hexagonal Ga2 La1 in #191 was studied in r2SCAN, where its wavenumber of the lowest optical phonon at the Γ point equals 65 cm⁻¹ and its highest zone-centre vibrational wavenumber excluding the longitudinal-optical (LO) shift equals 247 cm⁻¹.
Within r2SCAN+rVV10, tetragonal Ga2 Pd1 Se4 in #87 is found to have a wavenumber of the lowest optical phonon at the Γ point of 84 cm⁻¹, a highest zone-centre vibrational frequency including the LO shift of 290 cm⁻¹ and a reciprocal effective permittivity for polarons (1/ε∞ − 1/ε0) of 0.0239.
Within r2SCAN+rVV10, tetragonal B2 F7 Rb1 in #113 is found to have a wavenumber of the lowest optical phonon at the Γ point of 56 cm⁻¹ and a highest zone-centre vibrational frequency including the LO shift of 1297 cm⁻¹.
trigonal lithium tetrafluoroaluminate (LiAlF4) in #152 was studied in r2SCAN+rVV10, where its wavenumber of the lowest optical phonon at the Γ point equals 21 cm⁻¹ and its highest zone-centre vibrational frequency including the LO shift equals 855 cm⁻¹.
PbBi2S4 in R-3m was studied in r2SCAN+rVV10, where its wavenumber of the lowest optical phonon at the Γ point equals 31 cm⁻¹, its highest zone-centre vibrational frequency including the LO shift equals 261 cm⁻¹ and its mean polar phonon frequency equals 95 cm⁻¹.
Within r2SCAN+rVV10, orthorhombic Bi1 Cl3 F1 Rb1 in #51 is found to have a wavenumber of the lowest optical phonon at the Γ point of -26 cm⁻¹ and a highest zone-centre vibrational frequency including the LO shift of 370 cm⁻¹.
NaAsF6 in R-3 was studied in r2SCAN+rVV10, where its wavenumber of the lowest optical phonon at the Γ point equals 101 cm⁻¹ and its highest zone-centre vibrational frequency including the LO shift equals 751 cm⁻¹.
tetragonal Cs1 In1 Te2 in #140 was studied in r2SCAN+rVV10, where its wavenumber of the lowest optical phonon at the Γ point equals 44 cm⁻¹ and its highest zone-centre vibrational frequency including the LO shift equals 186 cm⁻¹.
tetragonal As4 Cu1 Ga1 Si2 in #82 was studied in r2SCAN+rVV10, where its wavenumber of the lowest optical phonon at the Γ point equals 84 cm⁻¹ and its highest zone-centre vibrational frequency including the LO shift equals 407 cm⁻¹.
Within r2SCAN+rVV10, β-GaS in P63/mmc is found to have a wavenumber of the lowest optical phonon at the Γ point of 23 cm⁻¹ and a highest zone-centre vibrational frequency including the LO shift of 366 cm⁻¹.
Within r2SCAN+rVV10, trigonal cesium hexafluorohafnate (Cs2HfF6) in #164 is found to have a wavenumber of the lowest optical phonon at the Γ point of 64 cm⁻¹ and a highest zone-centre vibrational frequency including the LO shift of 586 cm⁻¹.
BaMg2F6 in P4/mmm was studied in r2SCAN+rVV10, where its wavenumber of the lowest optical phonon at the Γ point equals 132 cm⁻¹ and its highest zone-centre vibrational frequency including the LO shift equals 580 cm⁻¹.
Within r2SCAN+rVV10, Hg2Sb3Cl in C2/c is found to have a wavenumber of the lowest optical phonon at the Γ point of 22 cm⁻¹, a highest zone-centre vibrational frequency including the LO shift of 187 cm⁻¹ and a mean polar phonon frequency of 62 cm⁻¹.
Within r2SCAN+rVV10, tetragonal Ba3 Cd1 La8 Se16 in #81 is found to have a wavenumber of the lowest optical phonon at the Γ point of -20 cm⁻¹ and a highest zone-centre vibrational frequency including the LO shift of 209 cm⁻¹.
valentinite (antimony trioxide) was studied in r2SCAN+rVV10, where its wavenumber of the lowest optical phonon at the Γ point equals 5 cm⁻¹ and its highest zone-centre vibrational frequency including the LO shift equals 708 cm⁻¹.
Within r2SCAN+rVV10, LiV2O6H in P2/c is found to have a wavenumber of the lowest optical phonon at the Γ point of -985 cm⁻¹ and a highest zone-centre vibrational frequency including the LO shift of 1416 cm⁻¹.
Cs2NaGaP2 in Ibam was studied in r2SCAN+rVV10, where its wavenumber of the lowest optical phonon at the Γ point equals 51 cm⁻¹ and its highest zone-centre vibrational frequency including the LO shift equals 313 cm⁻¹.
Within r2SCAN+D4, trigonal Ge1 I1 La1 Zn1 in #164 is found to have a wavenumber of the lowest optical phonon at the Γ point of -15 cm⁻¹ and a highest zone-centre vibrational frequency including the LO shift of 212 cm⁻¹.
K2Be2TeS4 in Cmcm was studied in r2SCAN+rVV10, where its wavenumber of the lowest optical phonon at the Γ point equals 18 cm⁻¹ and its highest zone-centre vibrational frequency including the LO shift equals 619 cm⁻¹.
cubic Na1 P1 Zn1 in #198 was studied in r2SCAN+rVV10, where its wavenumber of the lowest optical phonon at the Γ point equals 78 cm⁻¹, its highest zone-centre vibrational frequency including the LO shift equals 353 cm⁻¹ and its mean polar phonon frequency equals 176 cm⁻¹.
Li2AlCl5 in P-1 was studied in r2SCAN+rVV10, where its wavenumber of the lowest optical phonon at the Γ point equals 54 cm⁻¹ and its highest zone-centre vibrational frequency including the LO shift equals 528 cm⁻¹.
orthorhombic Bi1 I4 K1 O12 in #30 was studied in r2SCAN+rVV10, where its wavenumber of the lowest optical phonon at the Γ point equals 39 cm⁻¹, its highest zone-centre vibrational frequency including the LO shift equals 810 cm⁻¹ and its minimum eigenvalue of the static dielectric tensor equals 13.29.
rhombohedral Ag1 Ge2 Li1 Te3 in #160 was studied in r2SCAN+rVV10, where its wavenumber of the lowest optical phonon at the Γ point equals -57 cm⁻¹ and its highest zone-centre vibrational frequency including the LO shift equals 317 cm⁻¹.
Within r2SCAN+D4, rhombohedral bismuth sulfide (Bi2S3) in #166 is found to have a wavenumber of the lowest optical phonon at the Γ point of 40 cm⁻¹, a highest zone-centre vibrational frequency including the LO shift of 268 cm⁻¹ and a mean polar phonon frequency of 104 cm⁻¹.
tetragonal La2 Pb1 S4 in #122 was studied in r2SCAN+rVV10, where its wavenumber of the lowest optical phonon at the Γ point equals 37 cm⁻¹ and its highest zone-centre vibrational frequency including the LO shift equals 295 cm⁻¹.
RbAt in Fm-3m was studied in r2SCAN+rVV10, where its wavenumber of the lowest optical phonon at the Γ point equals 74 cm⁻¹ and its highest zone-centre vibrational frequency including the LO shift equals 93 cm⁻¹.
orthorhombic N1 S1 Ta1 in #59 was studied in r2SCAN+rVV10, where its wavenumber of the lowest optical phonon at the Γ point equals 61 cm⁻¹, its highest zone-centre vibrational frequency including the LO shift equals 755 cm⁻¹ and its mean polar phonon frequency equals 160 cm⁻¹.
Within r2SCAN+D4, ScZr2O5Br in P21/c is found to have a wavenumber of the lowest optical phonon at the Γ point of 40 cm⁻¹, a highest zone-centre vibrational frequency including the LO shift of 819 cm⁻¹ and a minimum eigenvalue of the static dielectric tensor of 9.41.
hexagonal Ac1 Ga2 in #191 was studied in r2SCAN, where its wavenumber of the lowest optical phonon at the Γ point equals 71 cm⁻¹ and its highest zone-centre vibrational wavenumber excluding the longitudinal-optical (LO) shift equals 230 cm⁻¹.
Within r2SCAN+rVV10, hexagonal Cl6 K1 La1 Pb1 in #174 is found to have a wavenumber of the lowest optical phonon at the Γ point of 15 cm⁻¹, a highest zone-centre vibrational frequency including the LO shift of 253 cm⁻¹ and a mean polar phonon frequency of 17 cm⁻¹.
monoclinic Ag2IF·H2O in #4 was studied in r2SCAN+rVV10, where its wavenumber of the lowest optical phonon at the Γ point equals 22 cm⁻¹, its highest zone-centre vibrational frequency including the LO shift equals 3229 cm⁻¹ and its mean polar phonon frequency equals 84 cm⁻¹.
SiO2 in Cc was studied in r2SCAN+rVV10, where its wavenumber of the lowest optical phonon at the Γ point equals 50 cm⁻¹ and its highest zone-centre vibrational frequency including the LO shift equals 1283 cm⁻¹.